According to r2SCAN+U, RbTiP₂O₇ (P2₁/c, no. 14) has a m_e* of 8.70 m0. According to r2SCAN+U+rVV10, MgNiBr4 (R-3m) has a m_e* of 3.20 m0. According to r2SCAN+rVV10, Cs₃NdTm₂Se₆ (C2/m, no. 12) has a m_e* of 0.47 m0. According to r2SCAN meta-GGA, RbInO₂ (R3̄m, no. 166) has a m_e* of 0.31 m0. According to r2SCAN+rVV10, BiRhCl₆ (C2, no. 5) has a m_e* of 1.90 m0. At the r2SCAN meta-GGA level, Sr(BF₄)Br (Pmn2₁, no. 31) shows a m_e* of 0.54 m0. At the r2SCAN meta-GGA level, Rb₇Au₅O₂ (Immm, no. 71) shows a m_e* of 0.40 m0. According to r2SCAN+rVV10, Sr6SeS5 (C2/m) has a m_e* of 0.41 m0. At the r2SCAN meta-GGA level, TiFe₄Si₃ (P4/mmm, no. 123) shows a m_e* of 2.80 m0. According to r2SCAN meta-GGA, Na6P4O10·4H2O (P-1) has a m_e* of 4.90 m0. At the r2SCAN meta-GGA level, K₂Ac₂Zr₃O₁₀ (I4/mmm, no. 139) shows a m_e* of 0.58 m0. At the r2SCAN meta-GGA level, TaVO₅ (P2₁/c, no. 14) shows a m_e* of 0.82 m0. At the r2SCAN meta-GGA level, CaCuF₄ (Pnc2, no. 30) shows a m_e* of 4.80 m0. According to r2SCAN+rVV10, ordered In₀.₅Al₀.₅Se (Cm, no. 8) has a m_e* of 0.25 m0. At the r2SCAN+rVV10 level, KAg₃TiS₄ (P4̄3m, no. 215) shows a m_e* of 0.77 m0. According to r2SCAN+rVV10, Sr₂CaSbN (P4/mmm, no. 123) has a m_e* of 0.23 m0.